Computed values

We ran rVV10 on SnHfSe₃Te in P3m1 and found that its energy of formation is -0.66 eV/atom.
When MgCd5S2Te4 in P3m1 (at 6 GPa) is calculated with HISS, the calculated smallest direct gap is 1.482 eV.
We ran RPA@r2SCAN on tantalum indium carbide (Ta₂InC) in R3m and found that its energy of formation is -0.47 eV/atom.
We ran DFT (LDA) on RbZnAs in P63/mmc and found that its elastic constant C13 is 11.86 GPa, its elastic constant C33 is 52.58 GPa, its elastic constant C44 is 17.06 GPa, its Poisson's ratio (Hill average) is 0.226, its longitudinal speed of sound in a polycrystal is 3.966 km/s and its transverse speed of sound in a polycrystal is 2.361 km/s.
We ran DFT-PBEsol on K2TiRuO6 in Fm-3m and found that its Poisson's ratio (Hill average) is 0.240, its longitudinal speed of sound in a polycrystal is 8.405 km/s, its transverse speed of sound in a polycrystal is 4.915 km/s and its elastic Debye temperature is 718.1 K.
We ran DFT-PBEsol on Cu4TiS4 in I-42m and found that its energy of formation is -0.66 eV/atom.
We ran DFT-HSE06 on CaGeF₆ in Fm-3m and found that its volume is 16.7 Å³/atom.
When magnesium mercury zinc selenide (MgHgZn₂Se₄) in I-42m is calculated with B1WC, the calculated band gap is 1.81 eV.
We ran DFT-r2SCAN on Zn₃Mg₂S₄Se in I-4m2 and found that its mean electron mass is 0.22 m_e.
When intermetallic Ta₅Pb in Cmmm is calculated with DFT-PBEsol, the bulk modulus is 189 GPa.
We ran DFT (LDA) on BiCa₄Te₂I in I4/mmm and found that its bulk modulus is 39 GPa.
When RaGa2Br6 in R3 is calculated with r2SCAN+D3(BJ), the lowest optical phonon at the zone centre (negative if imaginary) is 23.11 cm⁻¹.
When YZnNS in R-3m is calculated with PET-OMAD-S+D3(BJ) (machine-learned potential) (remark: without LO-TO splitting), the top optical phonon is 470 cm-1.
When InScGaB2N5 in Cm is calculated with DFT-r2SCAN, the volume is 10.0 Å³/atom.
We ran DFT-PBEsol on intermetallic Ti₃Cu₄ in I4/mmm (-0.5% uniaxial strain parallel to [001]) (remark: without LO-TO splitting) and found that its top optical phonon is 323 cm-1.
We ran DFT-r2SCAN on ScSO in Cm and found that its static permittivity is 18.3.
When Ba2Te2SeS in P1 (-2.4% biaxial strain in the (001) plane) is calculated with PET-OMat-S (machine-learned potential), the lowest optical phonon at the zone centre (negative if imaginary) is 30.54 cm⁻¹.
We ran DFT-PBEsol on CrVNb₄C₂N₄ in Cm and found that its lowest optical phonon at the zone centre (negative if imaginary) is 174.5 cm⁻¹.
We ran PBEsol+U on nickel trifluoride in Pm-3m and found that its volume is 12.5 Å³/atom.
When Mg2CdSc6Hg3 in Cmmm (on the lattice of Mg2CdSc6Zn3) is calculated with DFT-r2SCAN, the lowest optical phonon at the zone centre (negative if imaginary) is 48.80 cm⁻¹.
When intermetallic AgCuAl₂ in I4/mmm is calculated with r2SCAN-L, the density of states within about 0.2 eV of the Fermi level is 0.356 states/eV per atom and the mean Fermi velocity is 8.989 10⁵ m/s.
Measurements on unstrained Nb0.6Pd0.4 (alloy, α-Mn type, I-43m) find a density of 10.2 g/cm³. When intermetallic Nb₃Pd₂ in I4/mmm ((001) biaxial strain, ε = -3%) is calculated with DFT-r2SCAN, the lattice constant a is 2.711 Å, the lattice constant c is 21.63 Å, the density is 10.27 g/cm³, the mean distance to the nearest neighbour is 2.711 Å, the shortest distance from Pd to its first shell of neighbours is 2.711 Å and the longest distance from Pd to its first shell of neighbours is 2.878 Å.
When CdMgTeS in Pm ([001]–[010] shear strain: +5.4%) is calculated with DFT-PBEsol, the calculated band gap is 1.03 eV.
We ran DFT-r2SCAN on LiSc2BiO6 in R3 (at 8 GPa) and found that its lattice constant a is 5.284 Å, its lattice constant c is 14.14 Å, its density is 5.857 g/cm³, its mean distance to the nearest neighbour is 2.038 Å and its mean distance from the Li site to its 6 nearest neighbours is 2.156 Å.
We ran SCAN on ZrVW in Imma (remark: doubtful: it includes the strain energy of another functional's geometry) and found that its energy of formation is -0.11 eV/atom.
We ran HISS on NiCu3 in I4/mmm and found that its density of states within about 0.2 eV of the Fermi level is 0.244 states/eV per atom and its mean Fermi velocity is 10.19 10⁵ m/s.
When intermetallic Ti₂Ag in I4/mmm (+1% uniaxial strain parallel to [100]) is calculated with DFT (LDA) (remark: without LO-TO splitting), the top optical phonon is 298 cm-1.
We ran DFT-r2SCAN on zirconium tin oxide (ZrSnO₄) in I-4m2 ((001) biaxial strain, ε = +0.8%) (remark: without LO-TO splitting) and found that its top optical phonon is 693 cm-1.
When laitakarite (Bi₄Se₃) is calculated with GFN1-xTB (tight binding) (remark: without LO-TO splitting), the top optical phonon is 191 cm-1.
When sodium lead bromide (Na₂PbBr₄) in Cmmm is calculated with DFT-r2SCAN, the static permittivity is 9.5.
We ran r2SCAN+SOC on NbW2Mo9 in Immm (+1.5% biaxial strain in the (010) plane) and found that its volume is 16.1 Å³/atom.
We ran r2SCAN+D3(BJ)-ATM on AsP₇S₁₂ in P1 and found that its hole mass (harmonic mean over directions) is 1.473 m_e and its energy of mixing from As2S3 and P2S3 in the P21/c structure is -0.747 meV/atom.